With HISS, we obtain for Sb substituting for Si in Gd2SiO5 (P21/c) (1 in 4) a calculated electronic gap between occupied and empty levels of 2.209 eV, a net magnetic moment of the simulation cell (spin only) of 57 Bohr magnetons and a largest atomic spin magnetic moment of 6.932 Bohr magnetons.
Calculations on Bi_Sb (next to 6 Te) in GeSb4STe6 (P-3m1, No. 164) (1 in 12) with r2SCAN+rVV10+SOC yield a calculated electronic gap between occupied and empty levels of 0.000 eV.
Calculations on Pb substituting for Si in RuPdGeSi (Pmn21) (1 in 8) with PBE0-1/3 yield a calculated electronic gap between occupied and empty levels of 0.000 eV.
Calculations on P substituting for Ge (site 12 of 12) in SnGe12Si3 (Pm) (1 in 24) with GFN1-xTB (tight binding) yield a calculated electronic gap between occupied and empty levels of 0.000 eV.
Calculations on CuPtF6 (P-1, No. 2) with SOGGA11-X yield a calculated electronic gap between occupied and empty levels of 6.766 eV and a largest atomic spin magnetic moment of 0.887 Bohr magnetons.
Calculations on neutral V_As in ordered GaAs0.25Sb0.75 (P-4m2, No. 115) (32-atom cell) with hybrid DFT (HSE06) yield a calculated electronic gap between occupied and empty levels of 0.000 eV.
With hybrid DFT (HSE06), we obtain for K2CdPbO4 (P2/m, No. 10) a calculated electronic gap between occupied and empty levels of 2.142 eV.
Calculations on Cs_Sr in SrRu2O6 (P-31m, No. 162) (25% Cs) with DFT (r2SCAN) yield a calculated electronic gap between occupied and empty levels of 0.000 eV.
With DFT (PBEsol), we obtain for a neutral Sb-on-P antisite (site 6 of 7) in In8P7Sb (R3m) (48-atom cell) a calculated electronic gap between occupied and empty levels of 0.000 eV.
Calculations on a neutral Ta vacancy in TaFe2Al (P4/mmm) (32-atom cell) with r2SCAN+rVV10 yield a calculated electronic gap between occupied and empty levels of 0.000 eV.
Calculations on vanadium incorporated on the Nb sublattice in NbRhCuIn (F-43m, No. 216) (1 in 8) with HISS yield a calculated electronic gap between occupied and empty levels of 0.197 eV.
With vdW-DF, we obtain for Bi substituting for Zr in Ba2ZrTiO6 (P4mm) (1 in 4) a calculated electronic gap between occupied and empty levels of 0.000 eV.
With hybrid DFT (HSE06), we obtain for ZrPtSi (P31m, No. 157) a calculated electronic gap between occupied and empty levels of 0.000 eV.
With DFT (PBEsol), we obtain for neutral Sn_i in Sn2Si4C5Ge (P2, No. 3) (48-atom cell) a calculated electronic gap between occupied and empty levels of 0.000 eV.
Calculations on neutral V_O (site 2 of 3) in CaMoSiO5 (C2/c, No. 15) (32-atom cell) with HSE03 yield a calculated electronic gap between occupied and empty levels of 0.770 eV, a net magnetic moment of the simulation cell (spin only) of 8 Bohr magnetons and a largest atomic spin magnetic moment of 1.218 Bohr magnetons.
Calculations on neutral V_Ga (site 2 of 6) in Ga6PAs2Sb3 (P1, No. 1) (24-atom cell) with revTPSS yield a calculated electronic gap between occupied and empty levels of 0.000 eV.